When tetragonal Ti2SnAsTe2 (space group P-4m2) is calculated with GAM, the density of electronic states g(E) within roughly 0.4 eV on either side of the Fermi level is 0.684 states/eV per atom.

We ran HISS on monoclinic Zr2CoSi2 (space group C2/m) (under uniaxial strain of +1.6% in the [010] direction, other dimensions fixed) and found that its density of electronic states g(E) within roughly 0.2 eV on either side of the Fermi level is 0.406 states/eV per atom, its strain energy is 3.766 meV atom⁻¹ and its applied uniaxial stress (σ > 0 for tension) is 4.850 GPa.

When monoclinic YAgSn2S4 (space group P2/m) (+2% strain applied along the [001] axis) is calculated with LAK, the theoretical energy band gap is 1.02 eV.

When monoclinic MgRuPb2O6 (space group C2/m) is calculated with r2SCAN, the density of electronic states g(E) within roughly 0.2 eV on either side of the Fermi level is 0.198 states/eV per atom, the spin polarisation near the Fermi level is 91.82 % and the maximum site-projected spin moment is 1.329 μ_B.

We ran PBEsol0 on hexagonal PbTe (lead monotelluride) (space group P63/mmc) (-0.8% strain applied along the [11-20] axis) and found that its theoretical minimum direct energy gap is 0.897 eV, its strain energy is 0.267 meV atom⁻¹ and its applied uniaxial stress (σ > 0 for tension) is -0.315 GPa. As measured, unstrained PbTe (rocksalt, Fm-3m) has a smallest direct gap of 0.32 eV (300 K).

When rhombohedral LuCuO2 (space group R-3m) ((10-10) biaxial strain, ε = -1%) is calculated with r²SCAN+D3(BJ)-ATM, the average volume per atom is 14.2 Å^3/atom.

We ran r2SCAN on monoclinic NaLiZnSnSe4 (space group Pc) (in the NaLiZnGeSe4 lattice) and found that its mean nearest-neighbour (NN) spacing is 2.481 angstrom and its average distance from the Sn site to its 4 nearest neighbors is 2.526 angstrom.

We ran PBEsol on triclinic Gd5ScTeO12 (space group P1) (remark: doubtful) and found that its direction-averaged hole mass mh (harmonic mean) is 2.354 m_e.